formula & space group & case & theory & result \\
\hline
(10$\bar{1}$0)-oriented ordered Sn$_{0.25}$Ge$_{0.75}$ surface & R$\bar{3}$, no. 148 & t$_{film}$ = 9.0 Å & r2SCAN & mean distance to the nearest neighbour 2.544 Å; distance between the film's outermost nuclei 7.877 Å; shortest distance between two atoms 2.478 Å \\
(10$\bar{1}$1)-oriented Co$_7$Ni$_2$ surface & P$\bar{3}$1m, no. 162 & t$_{film}$ = 9.4 Å & r2SCAN & mean distance to the nearest neighbour 2.406 Å; distance between the film's outermost nuclei 8.241 Å; shortest distance between two atoms 2.363 Å \\
(010)-oriented Rb$_2$Li$_2$PbO$_4$ surface & C2/m, no. 12 & t$_{film}$ = 6.9 Å & r2SCAN & mean distance to the nearest neighbour 2.111 Å; distance between the film's outermost nuclei 5.454 Å; shortest distance between two atoms 1.851 Å \\
(11$\bar{2}$0)-oriented CoPd$_3$ surface & R$\bar{3}$m, no. 166 & t$_{film}$ = 4.0 Å & PBEsol & mean distance to the nearest neighbour 2.500 Å; distance between the film's outermost nuclei 2.647 Å; shortest distance between two atoms 2.179 Å \\
(110)-oriented MnRuNiAl surface & F$\bar{4}$3m, no. 216 & t$_{film}$ = 8.2 Å & r2SCAN & mean distance to the nearest neighbour 2.490 Å; distance between the film's outermost nuclei 6.349 Å; shortest distance between two atoms 2.419 Å \\
(110)-oriented Mg$_3$HfNi$_4$ surface & P4/mmm, no. 123 & t$_{film}$ = 10.9 Å & r2SCAN & mean distance to the nearest neighbour 2.575 Å; distance between the film's outermost nuclei 9.042 Å; shortest distance between two atoms 2.485 Å \\
(0001)-oriented Ta$_2$Mo$_3$ surface & R$\bar{3}$m, no. 166 & t$_{film}$ = 18.5 Å & r2SCAN & mean distance to the nearest neighbour 2.692 Å; distance between the film's outermost nuclei 17.26 Å; shortest distance between two atoms 2.537 Å \\
KBrF6 & R-3m & (11-20) surface, 11.5 Å film & HSE06 & mean distance to the nearest neighbour 1.976 Å; distance between the film's outermost nuclei 10.51 Å; shortest distance between two atoms 1.800 Å \\
CsF2 & I4/mmm & (001) surface, 14.2 Å film & r2SCAN & mean distance to the nearest neighbour 2.244 Å; distance between the film's outermost nuclei 12.50 Å; shortest distance between two atoms 2.025 Å \\
VW8Mo4 & R-3m & (10-11) surface, 3.8 Å film & r2SCAN & mean distance to the nearest neighbour 2.458 Å; distance between the film's outermost nuclei 2.771 Å; shortest distance between two atoms 2.321 Å \\
(11$\bar{2}$0)-oriented strontium zinc oxide surface & R$\bar{3}$m, no. 166 & t$_{film}$ = 3.8 Å & HSE06 & mean distance to the nearest neighbour 1.897 Å; distance between the film's outermost nuclei 2.125 Å; shortest distance between two atoms 1.743 Å \\
Ti$_3$In & - & (001) thin film, ~10 Å thick ({10-10} of the parent hexagonal lattice), outermost In replaced by Al & PBEsol & mean distance to the nearest neighbour 2.780 Å; height between the outermost atoms 8.609 Å; distance from a replaced site to the nearest atom of the rest of the film 2.748 Å \\
(100)-oriented La$_2$Sc$_2$Bi$_2$P surface & I4/mmm, no. 139 & t$_{film}$ = 12.1 Å & r2SCAN & mean distance to the nearest neighbour 2.783 Å; distance between the film's outermost nuclei 10.37 Å; shortest distance between two atoms 2.435 Å \\
(010)-oriented IrAsTe surface & Pca2$_1$, no. 29 & t$_{film}$ = 12.3 Å & HSE06 & mean distance to the nearest neighbour 2.489 Å; distance between the film's outermost nuclei 10.78 Å; shortest distance between two atoms 2.375 Å \\
YNi2Ge & - & (10-10) film, about 10 Å thick (on the ordered crystal's own axes), with Pt for the outermost Ni & PBEsol & mean distance to the nearest neighbour 2.498 Å; height between the outermost atoms 9.265 Å; distance from a replaced site to the nearest atom of the rest of the film 2.472 Å \\
(11$\bar{2}$0)-oriented Ce$_2$O$_2$S surface & P$\bar{3}$m1, no. 164 & t$_{film}$ = 5.9 Å & PBEsol & mean distance to the nearest neighbour 2.358 Å; distance between the film's outermost nuclei 3.911 Å; shortest distance between two atoms 2.203 Å \\
(010)-oriented ordered Cd$_{0.2}$Hg$_{0.8}$S$_{0.2}$Se$_{0.8}$ surface & Imm2, no. 44 & t$_{film}$ = 4.3 Å & r2SCAN & mean distance to the nearest neighbour 2.557 Å; distance between the film's outermost nuclei 2.797 Å; shortest distance between two atoms 2.473 Å \\
Cs2ThI6 & P-3m1 & (10-10) facet, t_film = 21.7 Å & HSE06 & mean distance to the nearest neighbour 3.282 Å; distance between the film's outermost nuclei 19.94 Å; shortest distance between two atoms 3.035 Å \\
In3Se2 & R-3m & (10-11) surface, 10.5 Å film & r2SCAN & mean distance to the nearest neighbour 2.812 Å; distance between the film's outermost nuclei 9.610 Å; shortest distance between two atoms 2.712 Å \\
MgYAu2 & P4/mmm & (110) surface, 7.2 Å film & r2SCAN & mean distance to the nearest neighbour 2.868 Å; distance between the film's outermost nuclei 5.157 Å; shortest distance between two atoms 2.774 Å \\
(010)-oriented Ag$_3$AuS$_2$ surface & Ibam, no. 72 & t$_{film}$ = 12.7 Å & HSE06 & mean distance to the nearest neighbour 2.471 Å; distance between the film's outermost nuclei 10.73 Å; shortest distance between two atoms 2.362 Å \\
(100)-oriented ordered CuIn$_{0.5}$Al$_{0.5}$Se$_2$ surface & I$\bar{4}$2m, no. 121 & t$_{film}$ = 11.3 Å & PBEsol & mean distance to the nearest neighbour 2.400 Å; distance between the film's outermost nuclei 11.05 Å; shortest distance between two atoms 2.296 Å \\
(10$\bar{1}$0)-oriented Li$_3$CeSb$_2$ surface & P$\bar{3}$m1, no. 164 & t$_{film}$ = 15.7 Å & PBEsol & mean distance to the nearest neighbour 2.781 Å; distance between the film's outermost nuclei 14.71 Å; shortest distance between two atoms 2.660 Å \\
BaAuSn & P-6m2 & (11-20) surface, 12.2 Å film & PBEsol & mean distance to the nearest neighbour 2.969 Å; distance between the film's outermost nuclei 10.15 Å; shortest distance between two atoms 2.715 Å \\
RhNiCu2 & R-3m & (11-20) surface, 3.9 Å film & r2SCAN & mean distance to the nearest neighbour 2.413 Å; distance between the film's outermost nuclei 2.480 Å; shortest distance between two atoms 2.234 Å \\
(10$\bar{1}$0)-oriented CaLa$_2$Te$_3$ surface & P$\bar{3}$m1, no. 164 & t$_{film}$ = 11.7 Å & r2SCAN & mean distance to the nearest neighbour 3.118 Å; distance between the film's outermost nuclei 10.31 Å; shortest distance between two atoms 3.018 Å \\
Sb$_2$SeTe$_2$ & P2$_1$/m, no. 11 & isolated sheet, 2 layers thick & HSE06+D3 & mean distance to the nearest neighbour 2.823 Å; height between the outermost atoms 17.79 Å; mean spacing of the layers 10.23 Å \\
NbNi$_2$Te$_2$Se & P2$_1$/m, no. 11 & isolated sheet, 2 layers thick & r²SCAN+D3(BJ) & mean distance to the nearest neighbour 2.482 Å; height between the outermost atoms 10.56 Å; mean spacing of the layers 6.731 Å \\
CaLa2Pd & Pnma & (001) surface, 9.6 Å film & r2SCAN & mean distance to the nearest neighbour 2.903 Å; distance between the film's outermost nuclei 7.828 Å; shortest distance between two atoms 2.754 Å \\
(101)-oriented V$_3$Cr$_2$Ru surface & P4/mmm, no. 123 & t$_{film}$ = 8.3 Å & r2SCAN & mean distance to the nearest neighbour 2.404 Å; distance between the film's outermost nuclei 6.962 Å; shortest distance between two atoms 2.291 Å \\
(10$\bar{1}$0)-oriented Ti$_2$Ni$_3$Cu$_3$ surface & R32, no. 155 & t$_{film}$ = 3.9 Å & r2SCAN & mean distance to the nearest neighbour 2.359 Å; distance between the film's outermost nuclei 2.607 Å; shortest distance between two atoms 2.305 Å \\
YInBi$_2$ & - & (110) thin film, approximately 9 Å thick, with Lu on the outermost Y sites & PBEsol & mean distance to the nearest neighbour 3.154 Å; height between the outermost atoms 6.030 Å; distance from a replaced site to the nearest atom of the rest of the film 3.130 Å \\